Computed values

Within HSE06, a vacancy–vacancy defect pair (Vac_O–Vac_O) in low quartz (silica) (charge -1, spin 1/2, about C2 symmetry, nucleus: O with 2 Si at 1.60 to 1.68 Å, 3.83 Å from the atom with the most spin, mean of 2 alike) is found to have an isotropic ¹⁷O hyperfine coupling a of -47.4 MHz, an axial ¹⁷O hyperfine coupling b (A∥ = a + 2b) of -7.07 MHz, a quadrupole coupling eQVzz/h of ¹⁷O of -4.92 MHz, a field-gradient asymmetry η of 0.31, a net spin on the atom (in its Voronoi cell) of 0.049 electrons and a net s spin on the atom (in its PAW sphere) of 0.005 electrons.